Zr2MnCu [Immm], +3% biaxial strain in the (001) plane, other dimensions held by DFT-r2SCAN -> density of states within about 0.4 eV of the Fermi level 0.835 states/eV per atom, energy relative to the unstrained cell 27.33 meV/atom, mean in-plane stress, positive in tension 8.402 GPa
HfZr2Pt4As4 [#121] by DFT-PBEsol -> formation energy -0.80 eV/atom